DFT results

a-Ru45W30C25, liquid-quenched; DFT (PBEsol) (remark: some light atoms bonded to each other; a learned potential made the glass); density: 13.9 g/cm³
p(2×2)-reconstructed Si(100) (initially bare, buckled dimers) after an uptake of 13.5 F atoms nm⁻², one impact of a neutral 25 eV Kr atom, impinging normally, impact parameters 0.72 Å (F, 1.0 Å above the top) and 1.81 Å (Si, 0.2 Å below the top), slab 0 K, at the peak-force instant for the projectile; r2SCAN molecular dynamics (remark: the total energy wasn't well conserved; one trajectory, not a mean); kinetic energy of the projectile: 15.26 eV